Simulation summary

formula & symmetry & system & functional & remark & result & measured \\
\hline
NiAs-type PtSb & - & (10-10) surface plane, 14.6 Å film & vdW-DF-C09 & doubtful & near-Fermi-level density of states (DOS, window half-width ≈ 0.2 eV) 0.492 states/eV per atom & - \\
C49 TiSi2 & Cmcm & - & DFT (PBE) & - & near-Fermi-level density of states (DOS, window half-width ≈ 0.2 eV) 0.270 states/eV per atom & - \\
TaNbSe$_8$ & P422 & - & DFT (PBE) & - & near-Fermi-level density of states (DOS, window half-width ≈ 0.2 eV) 0.262 states/eV per atom & - \\
AlB$_2$ (aluminum diboride) & - & (10-11)-oriented film, about 12 Å thick & DFT (PBEsol) & - & near-Fermi-level density of states (DOS, window half-width ≈ 0.2 eV) 0.111 states/eV per atom & - \\
YPt$_2$Si$_2$ & P4/nmm & - & DFT (PBE) & - & near-Fermi-level density of states (DOS, window half-width ≈ 0.2 eV) 0.489 states/eV per atom & - \\
B2 NiMn & Pm-3m & - & DFT (PBEsol) & - & near-Fermi-level density of states (DOS, window half-width ≈ 0.2 eV) 0.800 states/eV per atom; spin polarization near E$_F$ -63.22 %; maximum atom-resolved spin moment 3.323 Bohr magnetons & - \\
CoNiSi$_4$ & R-3m & - & DFT-LDA & - & near-Fermi-level density of states (DOS, window half-width ≈ 0.2 eV) 0.171 states/eV per atom & - \\
L12 Fe$_3$Pd & Pm-3m & - & DFT (PBEsol) & - & near-Fermi-level density of states (DOS, window half-width ≈ 0.2 eV) 1.071 states/eV per atom; average Fermi velocity 2.920 10⁵ m/s; spin polarization near E$_F$ -70.92 %; maximum atom-resolved spin moment 2.664 Bohr magnetons & - \\
KHg$_2$ & Imma & (100) surface plane, 10.2 Å film & r²SCAN+SOC & - & near-Fermi-level density of states (DOS, window half-width ≈ 0.2 eV) 0.504 states/eV per atom & - \\
MnS (manganese monosulfide) & Fm-3m & (001) surface plane, 14.9 Å film & DFT-LDA & not the ground state & near-Fermi-level density of states (DOS, window half-width ≈ 0.2 eV) 0.787 states/eV per atom; spin polarization near E$_F$ -28.53 %; maximum atom-resolved spin moment 3.750 Bohr magnetons & - \\
L12 AlFe3 & Pm-3m & - & DFT (PBE) & - & near-Fermi-level density of states (DOS, window half-width ≈ 0.2 eV) 0.576 states/eV per atom; average Fermi velocity 2.898 10⁵ m/s; spin polarization near E$_F$ -19.22 %; maximum atom-resolved spin moment 2.288 Bohr magnetons & AlFe3 (phase not stated): ordered moment 1.5 μB (for Fe, Fe A site, ordered alloy) \\
Si$_2$CGe & R3m & - & PBEsol+D3(BJ) & - & near-Fermi-level density of states (DOS, window half-width ≈ 0.2 eV) 0.112 states/eV per atom & - \\
Fe$_2$Si (diiron silicide) & P-3m1 & - & DFT (PBEsol) & - & near-Fermi-level density of states (DOS, window half-width ≈ 0.2 eV) 0.587 states/eV per atom; spin polarization near E$_F$ 51.72 %; maximum atom-resolved spin moment 2.517 Bohr magnetons & - \\
VTaC$_2$ & P4/mmm & (110) surface plane, 6.5 Å film & DFT (PBE) & - & near-Fermi-level density of states (DOS, window half-width ≈ 0.2 eV) 0.674 states/eV per atom & - \\
PtCu$_5$ & P-3m1 & (10-10) surface plane, 6.8 Å film & DFT (PBEsol) & - & near-Fermi-level density of states (DOS, window half-width ≈ 0.2 eV) 0.393 states/eV per atom & - \\
VN (vanadium mononitride) & P6$_3$mc & - & DFT (PBE) & - & near-Fermi-level density of states (DOS, window half-width ≈ 0.2 eV) 0.464 states/eV per atom; average Fermi velocity 2.255 10⁵ m/s & - \\